Formula; Space group; System; Method; Remark; Result
otherwise clean Si(001)-2×1; -; "reaction CH(CH3)2* → H* + C3H6(g) (β-hydride elimination; the group's β H atom goes to a surface Si atom that is two bonds from its site) at the two atoms of one dimer (Si-CH(CH3)2 and Si-H), 2.36 nm² cell"; transition-state theory on r²SCAN+rVV10; "not checked against measurements; a state with two lone dangling bonds may have a lower, spin-polarized form"; "log10 of k in 1/s for the activated step at a temperature of 400 °C 1.0; log10 of k in 1/s for the activated step at a temperature of 600 °C 3.9; log10 of k in 1/s for the activated step at a temperature of 800 °C 5.7; log10 of k in 1/s for the activated step at a temperature of 1000 °C 6.9"
3-hexyne adsorbed on W(110), with half a layer of O in threefold hollows (2×1); -; molecular adsorption, coverage 0.88 nm⁻²; r²SCAN+rVV10; a bond of the surface opens; "E_def,surf 0.61 eV; ΔE_def of the adsorbate 3.82 eV; interaction energy of the deformed adsorbate and surface -8.33 eV; nonlocal dispersion contribution to the adsorption energy -0.73 eV"
single tin adatom on suspended monolayer TiS2 (1T polytype) without defects; -; -; RPBE on r²SCAN+rVV10 geometries; not checked against measurements; E_b for penetration through the sheet, from the landing site 4.08 eV
hydroxylated monoclinic HfO2 (001) facet with 7.6 μ-OH groups per nm²; -; "surface O atom (bonded to 2 Hf, and to Hf of the adsorbate; 0.2 Å below the adsorbate-free surface's top heavy atom) beside the adsorbed product of the step O-H* + HfCl4 → O-HfCl3* + HCl, at a coverage of 0.95/nm²"; r²SCAN ΔSCF on r²SCAN+rVV10 geometries; "its lab check passed, but had no case like this; the product may have lower forms"; "binding energy E_b of the oxygen 1s level with respect to the vacuum level of the surface without adsorbates (calibrated to one measured line) 535.48 eV; O 1s binding energy shift relative to the substrate peak 0.18 eV; initial-state O 1s chemical shift referenced to the substrate signal 0.05 eV; final-state term of ΔE_B(O 1s) relative to the substrate peak 0.13 eV"
SiCl3OH adspecies on the Si termination of tetragonal WSi2(112); -; -; optB88-vdW//rev-vdW-DF2; the same calculation in rev-vdW-DF2 missed its lab check on binding energies; "harmonic-oscillator adsorption free energy at 10 Pa, 200 °C 0.66 eV; harmonic-oscillator adsorption free energy at 10 Pa, 300 °C 0.91 eV; harmonic-oscillator adsorption free energy at 10 Pa, 400 °C 1.16 eV"
amorphous indium gallium zinc oxide with an atomic ratio of In:Ga:Zn = 5:1:3; -; O atom (bonded to 3 In and 1 Zn at 2.10 to 2.14 Å), quenched structure 4, no defects; HSE06 on r²SCAN geometries; "such values missed their lab check; a learned potential made the glass"; ¹⁷O QCC (C_Q) -3.15 MHz
quartz (silicon dioxide); P3221; interstitial Au, total spin moment of 1 μB in the 0 charge state and 0 μB in the -1 charge state, with a metastable structure in the -1 charge state; DD-r²SCAN + one-dimensional multiphonon theory with HSE06 coupling; "one charge is never the lowest (negative U); such values missed their lab check badly, and real capture can be far faster"; σ_n (direct multiphonon, 300 K, q = 0) 3.1e-21 cm²
gaseous PH2(SiH3); -; name: (silyl)phosphine; r²SCAN-D4//ωB97X-D3(BJ); not checked against measurements; "vertical IE 9.74 eV; adiabatic ionisation energy 8.86 eV"
ruthenium metal; P63/mmc; Pd replacing Ru at the peak of the γ-surface path for a 1/3[1-100] displacement on (0001); r²SCAN; "not checked against measurements; the reference site may not be converged"; "segregation energy at the site closest to the fault plane (negative = bound) -0.470 eV; change in fault energy per 1% of sites, estimated for a dilute random solid solution -20.1 mJ/m²"
4H-silicon carbide; -; interstitial Ag, spin-polarized, total moment 0 μB at charge state +1 and 1 μB at charge state 0; DD-r²SCAN; "one charge is never the lowest (negative U); one vibration describes it poorly; such values missed their lab check"; "S (q = +1, from the q = 0 geometry) 32; ħΩ (charge +1, +1/0 configuration coordinate) 27 meV; ħΩ (charge 0, +1/0 configuration coordinate) 22 meV; free-to-bound emission linewidth at 0 K (hole capture in charge state 0) 0.29 eV"
θ-CuAl2 (101)[010] symmetric tilt grain boundary with Mn replacing Cu; -; areal solute density 4.34 atoms/nm²; PBEsol + Landauer transport; "the same calculation in r2SCAN missed its lab check on pure metals' clean boundaries; a lower structure of the clean boundary exists; the solute hardly binds there; the solute's site lies off the boundary plane; the functionals differ widely on the added resistance; what a magnetic solute adds depends strongly on the functional; the functionals differ on the solute's moment; may not be converged"; "solute-induced increase in specific grain boundary resistance 0.583 fΩ m²; Sharvin-corrected specific resistance 1.22 fΩ m²; mean electron reflection probability 55.2 %; areal Landauer conductance 0.4527 ×10¹⁵ S/m²"
RuO3(OH)(ads) → RuO3(ads) + OH(ads) on RuAl(100) with Al termination; -; -; RPBE//rev-vdW-DF2; -; transition-state energy relative to the adsorbed reactant 0.24 eV
interstitial oxygen in a stack of amorphous Al2O3 sandwiched between TaN(001) electrodes with 4.8 more O atoms per nm²; -; in the electrode, 3.3 Å from interface 1, 8.0×10¹³ cm⁻²; r²SCAN; "one site in one model; not checked against measurements"; formation energy at the Fermi energy of the electrode, using the O2 molecule as the chemical potential reference -0.99 eV
amorphous indium gallium zinc oxide with an atomic ratio of In:Ga:Zn = 2:2:1; -; "O atom (bonded to 1 In and 2 Ga; 2.94 Å from the defect) at interstitial H (charge +1; as a hydroxyl; nearest metals Zn at 2.4 Å, Zn at 2.6 Å, In at 2.7 Å, In at 2.7 Å and In at 2.8 Å)"; HSE06 on r²SCAN geometries; "such values missed their lab check; a learned potential made the glass"; ¹⁷O QCC (C_Q) 5.47 MHz
Hf3Ni2Si3; Cmcm; r²SCAN geometry, a < b < c setting; PBEsol + Boltzmann transport with a constant mean free path; the same calculation in r2SCAN missed its lab check; "normal Hall coefficient at 295 K (low field along a, negative for n-type conduction) -0.989 ×10⁻¹⁰ m³/C; ordinary low-field Hall coefficient R_H for B ∥ b at 295 K (negative for electrons) 1.85 ×10⁻¹⁰ m³/C; 295 K low-field ordinary Hall coefficient (B along c, electrons negative, holes positive) 6.26 ×10⁻¹⁰ m³/C; ordinary R_H at 295 K (low-field limit, directional average, negative if electron-like) 2.38 ×10⁻¹⁰ m³/C"
one K atom on free-standing graphene with a Stone-Wales defect; -; -; RPBE on r²SCAN+rVV10 geometries; the same calculation in r2SCAN+rVV10 missed its lab check; "−ΔE_ads at the most stable site, relative to the free atom 1.32 eV; energy at the penetration transition state, referenced to the free atom 10.63 eV; lowest-energy-site energy with respect to an adatom on the pristine monolayer -0.43 eV; transition-state energy for passing through the sheet, relative to an adatom on the pristine sheet 11.51 eV"